Computed values

* PdPtPTe$_{3}$ (space group C2/m): r2SCAN+D3(BJ)-ATM volume per atom 23 Å³ per atom
* TaNbCo$_{3}$Cu (space group R3m): DFT (PBEsol) density of electronic states g(E) within roughly 0.4 eV on either side of the Fermi level 1.337 states/eV per atom
* Ru$_{2}$CoNi$_{2}$Al$_{3}$ (11$\bar{2}$0) surface (space group R3m), 6.1 Å film: r2SCAN meta-GGA ⟨d$_{NN}$⟩ 2.470 Å, geometric slab thickness excluding atomic radii 4.274 Å, shortest interatomic contact 2.415 Å
* Pb$_{4}$Sn$_{3}$S$_{6}$Se (space group Cm), neutral Pb monovacancy (VPb) (site 4 of 4), 42-atom cell: HSE06 hybrid DFT theoretical largest spacing between adjacent energy levels near the Fermi level 0.615 eV, theoretical E$_{LUMO}$ − E$_{HOMO}$ 0.000 eV
* Fr2TaOCl5 (space group I4mm), (100) surface, 7.1 Å film: DFT (PBEsol) ionisation energy 6.7 eV
* B2 RuAl (space group Pm-3m), Cr substituting for Al, 1 in 16: r2SCAN meta-GGA a-axis lattice constant 2.979 Å, ⟨d⟩ from the doped site to its 8 NNs 2.540 Å, lattice volume change on a per-atom basis -0.329 %
* Ca2LaAgF8 (space group I4/mmm), neutral Ca vacancy, 24-atom cell: r2SCAN meta-GGA mean radial displacement of the defect's first coordination shell (positive outward) 0.288 Å, maximum host-atom displacement 0.458 Å
* HfTaB$_{4}$ (11$\bar{2}$0) surface (space group P6/mmm), 9.3 Å film: DFT (PBEsol) electron work function 4.9 eV
* SrTe2 (space group I4/mcm), (100) surface, 3.5 Å film: PBEsol+D3 electron affinity (EA) 3.7 eV
* Sr$_{5}$Ga$_{2}$ (001) surface (space group C2/c), 4.0 Å film: DFT-LDA electron work function 1.5 eV
* KCaAs (space group P4/nmm), neutral interstitial K ($\mathrm{K_{i}}$), 24-atom cell, from the pure elements: r2SCAN meta-GGA formation energy E$_{f}$ 1.4 eV
* Cs2MnBr6 (space group Fm-3m), (111) surface, 12.2 Å film: PBEsol+DMFT highest long-lived on-site d-electron moment in the paramagnetic (PM) phase 3.444 μ_B, highest instantaneous on-site magnetic moment of the d electrons 3.643 μ_B
* In$_{4}$Ga$_{3}$P$_{3}$Sb$_{4}$ (space group P1), In-site Mg (MgIn) (site 2 of 4), 1 in 8: vdW-DF2 (remark: doubtful: it includes the strain energy of another functional's geometry) ΔE$_{sub}$ -0.5 eV
* NbCo3Al2 (space group P4/mmm), (110) surface, 7.8 Å film: DFT-LDA electron work function 4.8 eV
* Zr$_{2}$N (space group P$\bar{3}$m1): DFT (PBEsol) density of electronic states g(E) within roughly 0.4 eV on either side of the Fermi level 0.801 states/eV per atom
* V$_{3}$Mo (space group Cmcm): OFR2 theoretical energy gap 0.0 eV